Calculated properties

[r²SCAN] ZrC [Fm-3m], B migration by the interstitial mechanism, at the highest saddle for diffusion in three dimensions, B next to 2 C: lower local-mode energy ħω_⊥ of boron transverse to the path (frozen host) = 117 meV, higher vibrational energy ħω of B perpendicular to the migration path (host atoms fixed) = 133 meV
[r²SCAN] Pd₂Si (dipalladium silicide) [P-62m], bound B–vacancy pair, with the vacancy on the Pd site,, most stable Pd vacancy site, B with 2 Si and 4 Pd neighbors: ħω_min of the three B normal modes (frozen host) = 42 meV, B LVM energy (middle of 3 modes, fixed host) = 51 meV, highest vibrational mode energy ħω of B (host atoms fixed) = 70 meV